| compound | symmetry | case | method | remark | largest shift of a host atom [Å] |
|---|---|---|---|---|---|
| BaScV2O8 | P-3m1 | neutral Ba interstitial, 36-atom cell | DFT-r2SCAN | - | 0.188 |
| AuAg2In | P4/mmm, tetragonal | neutral Ne at an interstitial site (Ne_{i}), periodic cell with 32 atoms | DFT-r2SCAN | - | 1.020 |
| La2FeIr4Ge3 | P-4m2 | neutral Ar interstitial, 30-atom cell | DFT-r2SCAN | not the ground state | 1.945 |
| Rh3Bi2S2 | I2_13, cubic | neutral H at an interstitial site (H_{i}), periodic cell with 28 atoms | DFT-r2SCAN | - | 0.428 |
| Sc3P | Pnma, orthorhombic | neutral vacancy on the Sc sublattice (VSc) (14-fold site), periodic cell with 32 atoms | DFT-r2SCAN | - | 0.261 |
| Zr6CO | R32 | neutral N interstitial, 32-atom cell | DFT-r2SCAN | - | 0.091 |
| Hf4AlGe7 | C2 | neutral Ge-on-Al antisite, 48-atom cell | DFT-r2SCAN | - | 0.077 |
| BaLa2Te4 | Cmcm | neutral H interstitial, 28-atom cell | DFT-r2SCAN | - | 0.352 |
| Fr4ClBr3 | Pm-3m | neutral Br interstitial, 32-atom cell | DFT-r2SCAN | - | 0.405 |
| Mg2STe | R3m, rhombohedral | neutral interstitial S (S_{i}), periodic cell with 64 atoms | DFT-r2SCAN | - | 2.764 |
| In5GaS8 | I-4 | neutral H interstitial, 28-atom cell | DFT-r2SCAN | - | 0.722 |
| RbKAgP | P2_1/m, monoclinic | neutral vacancy on the Ag sublattice (VAg), periodic cell with 32 atoms | DFT-r2SCAN | - | 0.138 |
| Ni | Fm-3m, cubic | neutral interstitial Ni (Ni_{i}), periodic cell with 27 atoms | DFT-r2SCAN | - | 0.326 |
| In3AlAs4 | R3m, rhombohedral | neutral interstitial As (As_{i}), periodic cell with 48 atoms | DFT-r2SCAN | - | 1.251 |
| Cu5ZnO8 | F-43m, cubic | neutral interstitial O (O_{i}), periodic cell with 28 atoms | DFT-r2SCAN | - | 0.748 |
| Ca2Pt3PdSi4 | C222, orthorhombic | neutral interstitial Si (Si_{i}), periodic cell with 30 atoms | DFT-r2SCAN | - | 2.019 |
| HfCuAl5 | P4/mmm | neutral B interstitial, 28-atom cell | DFT-r2SCAN | - | 0.152 |
| HfPdNiAl | P-3m1, trigonal | neutral interstitial Al (Al_{i}), periodic cell with 32 atoms | DFT-r2SCAN | - | 2.680 |
| Sr4RuFeO8 | Cmmm | neutral O vacancy (next to 1 Ru), 28-atom cell | DFT-r2SCAN | - | 0.156 |
| CaPt3B | P-6m2, hexagonal | neutral vacancy on the Pt sublattice (VPt), periodic cell with 30 atoms | DFT-r2SCAN | - | 0.107 |
| WCo4NiSi9 | R3m, rhombohedral | neutral vacancy on the Si sublattice (VSi) (site 5 of 9), periodic cell with 45 atoms | DFT-r2SCAN | - | 0.118 |
| Ga2Al3As4Sb | Imm2, orthorhombic | neutral H at an interstitial site (H_{i}), periodic cell with 30 atoms | DFT-r2SCAN | - | 0.307 |
| Ca2AgO6I | R3, rhombohedral | neutral Li at an interstitial site (Li_{i}), periodic cell with 30 atoms | DFT-PBEsol | - | 0.548 |
| In7N2PAs4 | Imm2, orthorhombic | neutral antisite P on the In sublattice (PIn) (site 5 of 7), periodic cell with 28 atoms | DFT-r2SCAN | - | 0.650 |
| SrCoRuGe2 | I-4m2, tetragonal | neutral interstitial Ru (Ru_{i}), periodic cell with 25 atoms | DFT-r2SCAN | - | 2.539 |
| NiAg8 | I4/mmm, tetragonal | neutral H at an interstitial site (H_{i}), periodic cell with 27 atoms | DFT-r2SCAN | - | 0.051 |
| Pd2SnSe3 | P-3 | neutral He interstitial, 36-atom cell | DFT-r2SCAN | - | 0.081 |
| SrScPd2Al | I-4m2 | neutral Sr interstitial, 25-atom cell | DFT-r2SCAN | - | 1.056 |
| SiP2O7 | P2_1/c, monoclinic | neutral vacancy on the O sublattice (VO) (site 3 of 4), periodic cell with 40 atoms | DFT-HSE06 | - | 0.236 |
| K4H2ClBr | P2/m, monoclinic | neutral F at an interstitial site (F_{i}), periodic cell with 32 atoms | DFT-r2SCAN | - | 2.845 |
| La2Pt4AuSn3 | P-4m2, tetragonal | neutral H at an interstitial site (H_{i}), periodic cell with 30 atoms | DFT-PBEsol | - | 0.291 |
| LaPO4 | P6_222, hexagonal | neutral interstitial O (O_{i}), periodic cell with 36 atoms | DFT-HSE06 | - | 0.442 |